{"compound": "CdAlSbTe", "space_group": "Pmn21", "system": "(010) surface", "method": "r2SCAN+rVV10", "ionisation energy [eV]": 5.00}
{"compound": "zinc-blende ZnS(110)", "space_group": "F-43m, no. 216", "method": "RPBE", "DFT-RPBE adsorption energy E_ads of C [eV]": 5.08}
{"compound": "monoclinic Ti3WMo2B4", "space_group": "Pm, no. 6", "method": "r²SCAN", "modulus of rigidity [GPa]": 188, "modulus of elasticity in tension [GPa]": 454}
{"compound": "monoclinic Na15Ba12RhAs16", "space_group": "Cm, no. 8", "method": "r2SCANh", "remark": "the magnetic order is undecided", "highest magnetic moment on any atom [μ_B]": 0.94, "saturation magnetization [T]": 0.02}
{"compound": "triclinic Ni8Ge16B", "space_group": "P1, no. 1", "system": "treated as non-magnetic", "method": "r²SCAN", "formation enthalpy [eV per atom]": 0.00}
{"compound": "orthorhombic CaReB4", "space_group": "Pbam, no. 55", "method": "r²SCAN", "compression modulus [GPa]": 210}
{"compound": "Pd4ZnSi", "space_group": "Pmc21", "method": "r²SCAN", "compression modulus [GPa]": 162}
{"compound": "tetragonal ordered CaHg0.5Zn0.5S2(101)", "space_group": "I-42m, no. 121", "method": "r²SCAN", "remark": "may be polar", "surface formation energy [J/m²]": 0.82}
{"compound": "triclinic AuSc3O6(001)", "space_group": "P-1, no. 2", "system": "atoms: as cut", "method": "HSE06, as a correction to r2SCAN", "HSE06 ionization potential [eV]": 5.17, "depth of the HSE06 conduction band minimum below the vacuum level [eV]": 1.60}
{"compound": "orthorhombic AgSn2Sb3(130)", "space_group": "Immm, no. 71", "method": "r²SCAN", "surface formation energy [J/m²]": 0.35}
{"compound": "Ba8Zr7TaO24", "space_group": "Pm-3m", "method": "r2SCAN0", "D_calc [g/cm³]": 6.59, "E_hull (compound itself excluded from the hull) [meV/atom]": 18}
{"compound": "orthorhombic InAsS3", "space_group": "Cmc2_1, no. 36", "system": "O_i", "method": "the study of a defect (r2SCAN+rVV10, against HSE06's band edges)", "ΔHf of the defect at EF = E_VBM + Eg/2 in its most favorable growth limit [eV]": 1.10, "formation energy of the interstitial with the Fermi level at midgap, referenced to the pure element [eV]": -0.90}
{"compound": "rhombohedral Cs4SrBr6(11-20)", "space_group": "R-3c, no. 167", "method": "r2SCAN+rVV10", "ionisation energy [eV]": 6.01}
{"compound": "MgCd2Te3", "space_group": "Cc", "system": "neutral Te vacancy, Te-rich", "method": "r²SCAN", "defect formation energy [eV]": 3.04}
{"compound": "α-zinc orthovanadate", "method": "r²SCAN", "equilibrium crystal shape (ECS) elongation": 1.078, "degree of flatness of the equilibrium particle shape": 1.11, "area fraction of the dominant facet family in the Wulff shape [%]": 41, "weighted surface energy of the Wulff shape [J/m²]": 0.72, "E_form (5 nm NP) [eV per atom]": -2.087, "ECS sphericity": 0.93}
{"compound": "monoclinic Mn2Ge3O8", "space_group": "C2/m, no. 12", "method": "r2SCAN+U", "modulus of rigidity [GPa]": 57, "modulus of elasticity in tension [GPa]": 153}